DFT results

When In2PbBi2 (space group C2/m) is calculated with DFT-PBEsol, the mean distance between the lead site and the 9 closest atoms is 3.386 Å.